Calculated properties

| crystal | case | method | remark | result |
|---|---|---|---|---|
| bare Cu(111) | reaction Hf(NEtMe)4 → C12H31HfN4* + H* (by C-H scission; Hf(NEtMe)4 = tetrakis(ethylmethylamido)hafnium) at a full inhibitor layer of acetic acid (bound by AcOH → C2H3O2* + ½ H2; 6.7 per nm²), 1.48 nm² cell, gas at 10 Pa | transition-state theory on optB88-vdW//r²SCAN+rVV10 | not checked against measurements; a product has no bond to the surface, and might desorb; the inhibitors move aside, over an unknown barrier; with estimated vibrations | log10(k_−1/s⁻¹) for the reverse step at 250 °C 4.5 |
| NH2/NH-terminated amorphous Si3N4 (4.3 NH2/nm², 4.3 NH/nm²) | reaction [C5HF6O2]* + RuO4 → [C5HF6O2]O2RuO2* at a full inhibitor layer of hexafluoroacetylacetone (enol) (bound by Hhfac + NH2* → C5HO2F6* + NH3; 1.7 per nm²), at a gas pressure of 10 Pa, in a 1.16 nm² simulation cell | transition-state theory on HSE06-D3(BJ)//r²SCAN+rVV10 | not checked against measurements; its edge-sharing tetrahedra may be unusually reactive; its electronic state is in doubt; one patch of a glass that a learned potential made; the slab has a lower form; with estimated vibrations | log10(k_−1/s⁻¹) for the reverse step at 250 °C -5.8 |
| monoclinic ZrO2(-111), hydroxylated (4.5 bridging OH per nm²) | reaction O-H* + Si(nPr)(OMe)3 → O-Si(nPr)(OMe)2* + MeOH (Si(nPr)(OMe)3 = trimethoxy(propyl)silane), at a gas pressure of 10 Pa, in a 1.33 nm² simulation cell | transition-state theory on optB88-vdW//r²SCAN+rVV10 | r2SCAN+rVV10 missed its lab check on sticking probabilities | log10(k_−1/s⁻¹) for the reverse step at 250 °C 7.9; log10 of the fraction of impinging molecules that react at 250 °C 0.0 |
| bare amorphous Al2O3 surface | reaction Hf(NEtMe)4 → Hf(NEtMe)3* + NEtMe* (Hf(NEtMe)4 = tetrakis(ethylmethylamido)hafnium), at a gas pressure of 10 Pa, in a 1.11 nm² simulation cell | transition-state theory on HSE06-D3(BJ)//r²SCAN+rVV10 | r2SCAN+rVV10 missed its lab check on sticking probabilities; an unconfirmed saddle; crowded by its periodic images; one patch of a glass that a learned potential made; with estimated vibrations | log10(k_−1/s⁻¹) for the reverse step at 250 °C 12.1 |
| amorphous Ta2O5 with 4.7 OH per nm² | reaction O-H* + Ru(chd)(CO)3 → O-Ru(CO)3(chd·H)* (Ru(chd)(CO)3 = tricarbonyl(1,3-cyclohexadiene)ruthenium), 1.27 nm² cell, gas at 10 Pa | transition-state theory on optB88-vdW//r²SCAN+rVV10 | r2SCAN+rVV10 missed its lab check on sticking probabilities; one patch of a glass that a learned potential made; other bonds change too; the slab has a lower form; with estimated vibrations | log10(k_−1/s⁻¹) for the reverse step at 250 °C 2.9 |
| bare TiN(100) | reaction RuO4 → RuO3* + O* at a full inhibitor layer of acetylacetone (enol) (bound by Hacac → C5H7O2* + ½ H2; 3.4 per nm²), less one molecule per cell,, 1.78 nm² cell, gas at 10 Pa | transition-state theory on optB88-vdW//r²SCAN+rVV10 | not checked against measurements; from a constrained structure, not a true saddle; other bonds change too; with estimated vibrations | log10(k_−1/s⁻¹) for the reverse step at 250 °C 6.6 |
| clean tungsten (110) surface | reaction MoO2Cl2 → MoO2Cl* + Cl* at a full inhibitor layer of (dimethylamino)trimethylsilane (bound by SiMe3(NMe2) → SiC5H14N* + ½ H2; 2.0 per nm²), at a gas pressure of 10 Pa, in a 1.48 nm² simulation cell | transition-state theory on rev-vdW-DF2//r²SCAN+rVV10 | not checked against measurements; with estimated vibrations | log10(k_−1/s⁻¹) for the reverse step at 400 °C 11.5; log10 of the fraction of impinging molecules that react at 400 °C 0.0 |
| a-SiO2 (4.1 OH/nm²) | reaction O-H* + MoOCl4 → O-MoOCl3* + HCl at a full inhibitor layer of bis(dimethylamino)dimethylsilane (bound by SiMe2(NMe2)2 + H* → SiC4H12N* + C2H7N; 2.1 per nm²), at a gas pressure of 10 Pa, in a 1.45 nm² simulation cell | transition-state theory on HSE06-D3(BJ)//r²SCAN+rVV10 | not checked against measurements; its electronic state is in doubt; one patch of a glass that a learned potential made; the slab has a lower form; with estimated vibrations | log10(k_−1/s⁻¹) for the reverse step at 400 °C 10.5; log10 of the fraction of impinging molecules that react at 400 °C -9.1 |
| bare Ru(0001) | reaction HfCpCl3 → C5H4Cl3Hf* + H* (by C-H scission; HfCpCl3 = trichloro(cyclopentadienyl)hafnium), 1.01 nm² cell, gas at 10 Pa | transition-state theory on r²SCAN+rVV10 | this method missed its lab check on sticking probabilities | log10(k_−1/s⁻¹) for the reverse step at 250 °C 6.9; log10 of the fraction of impinging molecules that react at 250 °C 0.0 |
| amorphous TiO2 with 4.1 OH per nm² | reaction O-[C3H9Si]* + HfCl4 → O-HfCl3* + [C3H9Si]Cl at a full inhibitor layer of (dimethylamino)trimethylsilane (bound by SiMe3(NMe2) + H* → SiC3H9* + C2H7N; 3.4 per nm²), 1.46 nm² cell, gas at 10 Pa | transition-state theory on HSE06-D3(BJ)//r²SCAN+rVV10 | not checked against measurements; from a constrained structure, not a true saddle; includes a rearrangement of the surface; one patch of a glass that a learned potential made; the top may be a constrained point on the way into the layer; with estimated vibrations | log10(k_−1/s⁻¹) for the reverse step at 250 °C 1.5 |
| a-HfO2 (6.7 OH/nm²) | reaction [C4H9S]* + HfI4 → I* + [C4H9S]HfI3 at a full inhibitor layer of butanethiol (bound by BuSH + OH* → C4H9S* + H2O; 3.3 per nm²), at a gas pressure of 10 Pa, in a 1.19 nm² simulation cell | transition-state theory on optB88-vdW//r²SCAN+rVV10 | not checked against measurements; from a constrained structure, not a true saddle; in the adsorbed product the ligand only bridges to the surface; one patch of a glass that a learned potential made; with estimated vibrations | log10(k_−1/s⁻¹) for the reverse step at 250 °C 9.6 |
| amorphous WO3 with 4.1 OH per nm² (a model of tungsten's native oxide) | reaction O-H* + Ru(cymene)(chd) → O-Ru(chd)(cymene·H)* (Ru(cymene)(chd) = (1,3-cyclohexadiene)(p-cymene)ruthenium), 1.46 nm² cell, gas at 10 Pa | transition-state theory on rev-vdW-DF2//r²SCAN+rVV10 | this method missed its lab check on sticking probabilities; a lower path may exist; one patch of a glass that a learned potential made | log10(k_−1/s⁻¹) for the reverse step at 250 °C -2.3 |
| clean cobalt (0001) surface | reaction C6H17N2Si* + H2 → SiMe2(NMe2)2 + H* at a full inhibitor layer of bis(dimethylamino)dimethylsilane (bound by SiMe2(NMe2)2 → SiC6H17N2* + ½ H2; 0.7 per nm²), at a gas pressure of 10 Pa, in a 1.47 nm² simulation cell | transition-state theory on rev-vdW-DF2//r²SCAN+rVV10 | r2SCAN+rVV10 missed its lab check on layers' densities and losses; a higher saddle may lie on the way | log10(k_−1/s⁻¹) for the reverse step at 250 °C 6.1; log10 of the fraction of impinging molecules that react at 250 °C -2.6 |
| clean molybdenum (110) surface | reaction Ru(C6H6)(chd) → Ru(C6H6)* + chd* (Ru(C6H6)(chd) = (benzene)(1,3-cyclohexadiene)ruthenium), at a gas pressure of 10 Pa, in a 1.12 nm² simulation cell | transition-state theory on rev-vdW-DF2//r²SCAN+rVV10 | this method missed its lab check on sticking probabilities; from a constrained structure, not a true saddle; with estimated vibrations | log10(k_−1/s⁻¹) for the reverse step at 250 °C 4.3 |
| bare C54-TiSi2(001) | reaction Mo(cht)(CO)3 → C10H7MoO3* + H* (by C-H scission; Mo(cht)(CO)3 = tricarbonyl(cycloheptatriene)molybdenum), 1.57 nm² cell, gas at 10 Pa | transition-state theory on optB88-vdW//r²SCAN+rVV10 | r2SCAN+rVV10 missed its lab check on sticking probabilities; a lower path may exist; a lower, reacted state exists; other bonds change too; the slab has a lower form | log10(k_−1/s⁻¹) for the reverse step at 250 °C 9.7; log10 of the fraction of impinging molecules that react at 250 °C 0.0 |
| disordered RuO2/Ru(0001) with 3.8 OH nm⁻², a stand-in for ruthenium's native oxide | reaction WF6 → WF5* + F* (with further changes of bonds), at a gas pressure of 10 Pa, in a 1.57 nm² simulation cell | transition-state theory on r²SCAN+rVV10 | this method missed its lab check on sticking probabilities; one patch of a glass that a learned potential made; other bonds change too | log10(k_−1/s⁻¹) for the reverse step at 250 °C 2.5 |
| Si0.5Ge0.5(100)-(2×1), with one Cl on each dimer atom | reaction BCl3 → BCl2* + Cl* (with further changes of bonds, opening one of the surface's Si-Ge bonds), 1.22 nm² cell, gas at 10 Pa | transition-state theory on HSE06-D3(BJ)//r²SCAN+rVV10 | r2SCAN+rVV10 missed its lab check on sticking probabilities; one random arrangement of the alloy; other bonds change too | log10(k_−1/s⁻¹) for the reverse step at 250 °C 6.4 |
| clean platinum (111) surface | reaction MoCl5 → MoCl4* + Cl* at a full inhibitor layer of aniline (bound by aniline → aniline*; 1.8 per nm²), less one molecule per cell,, at a gas pressure of 10 Pa, in a 1.67 nm² simulation cell | transition-state theory on optB88-vdW//r²SCAN+rVV10 | not checked against measurements; its electronic state is in doubt; with estimated vibrations | log10(k_−1/s⁻¹) for the reverse step at 400 °C 10.4 |
| Cu2O(100) with 5.6 bridging OH per nm² (a model of copper's native oxide) | reaction O-H* + MoCl5 → O-MoCl4* + HCl, 1.43 nm² cell, gas at 10 Pa | transition-state theory on HSE06-D3(BJ)//r²SCAN+rVV10 | r2SCAN+rVV10 missed its lab check on sticking probabilities; a lower path may exist; its electronic state is in doubt | log10(k_−1/s⁻¹) for the reverse step at 250 °C 6.7; log10 of the fraction of impinging molecules that react at 250 °C 0.0 |
| model native oxide of Mo: a-MoO3, 4.1 OH nm⁻² | reaction MoCl5 → MoCl4* + Cl* at a full inhibitor layer of 3-hexyne (bound by hexyne + H* → C6H11*; 2.7 per nm²), at a gas pressure of 10 Pa, in a 1.46 nm² simulation cell | transition-state theory on HSE06-D3(BJ)//r²SCAN+rVV10 | not checked against measurements; a product has no bond to the surface, and might desorb; a surface atom is drawn up, over an unknown barrier; an unconfirmed saddle; its electronic state is in doubt; may be too low, as electrons probably enter the slab's coarsely sampled conduction band; one patch of a glass that a learned potential made; with estimated vibrations | log10(k_−1/s⁻¹) for the reverse step at 400 °C 8.5 |
| model of the native oxide film on cobalt, wurtzite CoO(0001) with bridging OH at a surface density of 5.7 nm⁻² | reaction O-H* + Hf(NMe2)4 → O-Hf(NMe2)3* + HNMe2 (Hf(NMe2)4 = tetrakis(dimethylamido)hafnium) at a full inhibitor layer of aniline (bound by aniline + OH* → C6H6N* + H2O; 3.6 per nm²), at a gas pressure of 10 Pa, in a 1.40 nm² simulation cell | transition-state theory on r²SCAN+rVV10 | not checked against measurements; a product has no bond to the surface, and might desorb; a surface atom is drawn up, over an unknown barrier; with estimated vibrations | log10(k_−1/s⁻¹) for the reverse step at 250 °C 4.5 |